Simulation summary

SrCa2V2O8 (R-3) by r2SCAN+U => bulk modulus K 99 GPa
Co2Al5 (P6_3/mmc), F interstitial defect (F_i) by DFT-r2SCAN => binding energy of an extra fluorine atom to the host lattice 1.94 eV, ΔV on adding one F atom 9.1 Å3, change in total magnetic moment of the cell on adding one F atom 0.00 Bohr magnetons
Sr3Mg8Sc(PO4)8 (P3) by PBE0 => calculated VBM–CBM gap 1.57 eV
Lu2MoO6 (C2/c), gap: HSE06, wavelength: 589, thickness: 500 by an independent-particle absorption spectrum (r2SCAN, shifted to HSE06's gap) => calculated optical absorption edge minus bandgap 0.59 eV, refractive index at 589 nm 2.24, birefringence at 589 nm 0.127